LDA predicts that Pt2CuAl (P4/mmm) has an enthalpy of formation of -0.73 eV per atom.

LDA+U predicts that BaFeSeO6 (C2) (spins up-up-down-down) has a magnetic moment of 0.00 Bohr magnetons per atom.

PBE0 gives silver niobate (C2/m) a calculated Eg of 4.14 eV. As measured, AgNbO3 (phase not stated) has a band gap of 2.8 eV (approximate).

MACE-MPA-0 (machine-learned potential) predicts that cubic perovskite SrNbO3 (Pm-3m) has an enthalpy of formation of -2.91 eV per atom.